DFT results

We ran PBEsol ΔSCF on HSE06 geometries on an O atom (bonded to 3 Hf at 2.02 to 2.07 Å; 2.3 Å from the defect's centre; 6.0 Å into the monoclinic HfO2 from the interface) at interstitial H (charge -1; 4.5 Å into the monoclinic HfO2 from the interface) in a stack of amorphous SiO2 with a monoclinic HfO2(001) overlayer (remark: atoms' shifts narrowly missed their lab check; one small model of the interface) and found that its ΔE_B(O 1s) relative to the same atom in the defect-free system is -0.15 eV, its initial-state term of ΔE_B(O 1s) relative to the same atom in the defect-free model is -0.15 eV and its final-state component of the O 1s CLS vs. the same atom in the defect-free cell is 0.00 eV. When an O atom (neighbours In at 2.10 Å (which has 5 O), In at 2.11 Å (5 O), In at 2.14 Å (5 O); 1.68 Å from the defect) at an O vacancy (charge +2; the missing O was bonded to 3 In and 1 Zn; nearest metals In at 2.2 Å, In at 2.3 Å, Zn at 2.7 Å, In at 2.7 Å and In at 3.4 Å) in amorphous In-Zn-O with In:Zn = 5:1 is calculated with LAK ΔSCF on r2SCAN geometries (remark: not checked against measurements; a learned potential made the glass; without the cell's charged background, about 0.2 eV higher per unit of positive charge), the ΔE_B(O 1s) with respect to the pristine-film O average is 0.25 eV. When an O atom (neighbours Ga at 1.93 Å (which has 4 O), Zn at 1.98 Å (4 O), In at 2.27 Å (5 O), In at 2.31 Å (6 O); 2.77 Å from the defect) at an O vacancy (charge +2; the missing O was bonded to 2 In, 1 Ga and 1 Zn; nearest metals In at 1.9 Å, Ga at 2.0 Å, In at 2.6 Å, In at 2.9 Å and Zn at 3.2 Å) in amorphous oxide with a metal composition of In:Ga:Zn = 3:1:2 is calculated with HSE06 ΔSCF on r2SCAN geometries (remark: not checked against measurements; a learned potential made the glass; includes a lasting rearrangement of the glass; without the cell's charged background, about 0.2 eV higher per unit of positive charge), the ΔE_B(O 1s) with respect to the pristine-film O average is 0.76 eV. We ran HSE06 ΔSCF on r2SCAN geometries on Hg on Ge's site in rutile GeO2 (space group P42/mnm) (charge -2, atom: O with 2 Ge at 1.79 to 1.80 Å and 1 Hg at 2.19 Å, 2.2 Å from the defect) (remark: such values missed their lab check) and found that its O 1s core-level binding energy shift from the defect-free crystal is -1.81 eV. When an O atom (neighbours Ga at 2.02 Å (which has 5 O), In at 2.08 Å (5 O), In at 2.10 Å (5 O), Zn at 2.40 Å (5 O); 2.55 Å from the defect) at an O vacancy with one H 2.2 Å away (charge -1; as H on metal; the missing O was bonded to 1 In, 1 Ga and 1 Zn; the metals nearest to the vacant site are In at 1.6 Å, Ga at 1.7 Å, Zn at 2.5 Å, Zn at 2.7 Å and Ga at 3.7 Å) in InGaZnO4 (amorphous) is calculated with LAK ΔSCF on r2SCAN geometries (remark: not checked against measurements; a learned potential made the glass; metals trap two of the electrons, and in HSE06 such forms are almost never as stable as charge +1; without the cell's charged background, about 0.2 eV higher per unit of positive charge), the ΔE_B(O 1s) with respect to the pristine-film O average is -0.52 eV. When an O atom (bonded to 2 Ge of the surface) of adsorbed atomic O on bare Ge(100), with buckled dimers (p(2×2)) (coverage 0.78 per nm²) is calculated with PBEsol ΔSCF on r2SCAN+rVV10 geometries (remark: not checked against measurements; a bond of the surface opens), the O 1s CLS relative to O coordinated to 2 H in an isolated H2O molecule is -5.03 eV. We ran HSE06 ΔSCF on an O atom (bonded to 1 Al at 1.70 Å and 1 Hf at 1.90 Å with an angle of 148°; 5.2 Å from the defect's centre; 0.6 Å into the amorphous Al2O3 from the interface) at interstitial H (charge -1; 0.1 Å into the amorphous HfO2 from the interface) in a stack of amorphous HfO2 on amorphous Al2O3 (remark: atoms' shifts narrowly missed their lab check; one small model of the interface; includes a wider rearrangement of the stack) and found that its oxygen 1s binding energy minus its average over the interior of the amorphous Al2O3 lacking the defect is -0.76 eV. When a hydroxyl's O at interstitial H (charge -1; with two electrons trapped on metals) in amorphous In-Zn-O with In:Zn = 1:3 is calculated with LAK ΔSCF on r2SCAN geometries (remark: a learned potential made the glass; without the cell's charged background, about 0.2 eV higher per unit of positive charge; most sites may ionize in a larger cell; most sites include a lasting rearrangement of the glass; most sites are probably less stable than at charge +1), the mean O 1s core-level binding-energy shift over 29 sites (relative to the O mean in the defect-free film) is 1.13 eV, the O 1s binding energy minus its mean over O atoms in the defect-free film, lowest of 29 sites is 0.25 eV, the maximum ΔE_B(O 1s) over 29 sites, referenced to the mean for O in the defect-free film is 1.89 eV, the relative O 1s binding energy (O mean in the defect-free film set to zero), mean across the 3 sites with 2 In + 1 Zn coordination is 1.08 eV, the relative O 1s binding energy (O mean in the defect-free film set to zero), mean across the 14 sites with 1 In + 2 Zn coordination is 1.14 eV and the O 1s BE shift vs. the defect-free film's O mean (average of the 7 sites with 3 Zn as bonded neighbors) is 1.10 eV. When an O atom (bonded to C, and to Zn of the surface; accepting an H bond from O) of intact adsorbed CO on hydroxylated (0001) surface of wurtzite ZnO with 5.6 bridging OH groups per nm² (θ = 0.92 nm⁻²) is calculated with HSE06 ΔSCF on r2SCAN+rVV10 geometries (remark: not checked against measurements; the slab has an unscreened polarization field; a bond of the surface opens), the O 1s binding energy shift relative to O bonded to C in gas-phase CO is -8.46 eV. We ran LAK ΔSCF on r2SCAN geometries on an O atom (of a hydroxyl; neighbours Ga at 1.92 Å (which has 4 O), Zn at 2.11 Å (5 O), Zn at 2.19 Å (4 O); H at 0.987 Å; 0.99 Å from the defect) at interstitial H (charge -1; as a hydroxyl; nearest metals Ga at 2.5 Å, Zn at 2.6 Å, Zn at 2.6 Å, Zn at 2.9 Å and Ga at 2.9 Å) in amorphous oxide with a metal composition of In:Ga:Zn = 1:1:4 (remark: a learned potential made the glass; it may ionize in a larger cell; metals trap two of the electrons, and in HSE06 such forms are almost never as stable as charge +1; without the cell's charged background, about 0.2 eV higher per unit of positive charge) and found that its ΔE_B(O 1s) with respect to the pristine-film O average is 1.80 eV. When an O atom (bonded to 2 Hf at 1.96 Å with an angle of 138°; 3.0 Å from the defect's centre; 1.7 Å into the amorphous HfO2 from the interface) at an O dangling bond (backed by one Hf) with F in place of the O (charge 0; 1.5 Å into the amorphous HfO2 from the interface) in a stack of monolayer WS2 capped with amorphous HfO2 is calculated with r2SCAN ΔSCF on HSE06+D3(BJ) geometries (remark: atoms' shifts narrowly missed their lab check; one small model of the interface), the ΔE_B(O 1s) relative to the same atom in the defect-free system is -0.23 eV. We ran LAK ΔSCF on r2SCAN geometries on an O atom (neighbours Ga at 1.81 Å (which has 5 O), Zn at 1.93 Å (4 O), In at 2.15 Å (5 O); 2.72 Å from the defect) at an O vacancy holding two H (charge 0; as two H on metals; the missing O was bonded to 2 In, 1 Ga and 1 Zn; nearest metals Zn at 2.1 Å, In at 2.2 Å, Ga at 2.3 Å, In at 2.4 Å and In at 3.3 Å) in amorphous In-Ga-Zn oxide (In:Ga:Zn = 1:2:1) (remark: not checked against measurements; a learned potential made the glass) and found that its ΔE_B(O 1s) with respect to the pristine-film O average is -0.60 eV. We ran r2SCAN ΔSCF on an O atom (of a hydroxyl; neighbours In at 2.03 Å (which has 4 O), In at 2.17 Å (6 O); H at 0.969 Å; 0.97 Å from the defect) at interstitial H (charge +1; as a hydroxyl; nearest metals In at 2.4 Å, In at 2.4 Å, In at 3.0 Å, Ga at 3.1 Å and Ga at 3.1 Å) in amorphous In-Ga-O with In:Ga = 2:1 (remark: a learned potential made the glass; without the cell's charged background, about 0.2 eV higher per unit of positive charge) and found that its ΔE_B(O 1s) with respect to the pristine-film O average is 1.14 eV. We ran PBEsol ΔSCF on HSE06 geometries on an O atom (bonded to 1 H at 0.98 Å and 2 Al at 1.80 to 1.81 Å; bonded to the added H; 0.5 Å into the amorphous SiO2 from the interface) at interstitial H (charge +1; 1.5 Å into the amorphous SiO2 from the interface) in a stack of amorphous Al2O3 on amorphous SiO2 (remark: atoms' shifts narrowly missed their lab check; one small model of the interface; includes a wider rearrangement of the stack; includes this model's interface dipole) and found that its oxygen 1s binding energy minus its average over the interior of the amorphous Al2O3 lacking the defect is 2.52 eV, its initial-state part of ΔE_B(O 1s) w.r.t. the mean E_B of interior sites in amorphous Al2O3 with the defect absent is 1.82 eV and its core-hole relaxation contribution to the O 1s chemical shift vs. the defect-free a-Al2O3 interior average is 0.70 eV. When an O atom (in C3H7O; bonded to C, and to 3 Ti of the surface) of reacted iPrOH (split into C3H7O (on Ti) and H (on Ti)) on bare Ti(0001) (coverage 0.84 per nm²) is calculated with RPBE ΔSCF on r2SCAN+rVV10 geometries (remark: not checked against measurements; other products may be lower), the core-level O 1s binding-energy shift (relative to O bonded to H and C in gaseous iPrOH, after adding the adsorbate-free surface's work function) is -1.97 eV. We ran HSE06 ΔSCF on r2SCAN geometries on the Zr-S pair (Zr_Si–S_O) in low quartz (SiO2) (charge +2, atom: O with 1 Si at 1.71 Å, 1 S at 1.78 Å and 1 Zr at 2.15 Å, 1.6 Å from the defect) (remark: such values missed their lab check) and found that its O 1s core-level binding energy shift from the defect-free crystal is 3.05 eV.